compound; symmetry; case; method; average distance between the defect N atom and 3 neighboring Sn atoms [Å]
alpha-SnO; P4/nmm, no. 129; oxygen-site nitrogen paired with tin-site indium, q = -1, point group Cs; PBEsol at r2SCAN's lattice; 2.155